First-principles data

Cu3Cl2Br [Immm, orthorhombic]; PET-OMat-S (machine-learned potential); isotropic shear modulus μ (Hill approximation) 10.35 GPa; Young's modulus E in the Hill approximation 29.34 GPa; ν_VRH 0.417; longitudinal wave velocity of the polycrystalline aggregate 3.686 km/s; S-wave velocity of the polycrystalline material 1.388 km/s; Debye temperature ΘD from the average sound velocity 180.3 K
In3PAs2 [Imm2, orthorhombic]; PET-OMAD-S (machine-learned potential); isotropic shear modulus μ (Hill approximation) 27.24 GPa; Young's modulus E in the Hill approximation 70.35 GPa; ν_VRH 0.291; empirically estimated Vickers hardness 4.113 GPa; longitudinal wave velocity of the polycrystalline aggregate 4.165 km/s; S-wave velocity of the polycrystalline material 2.260 km/s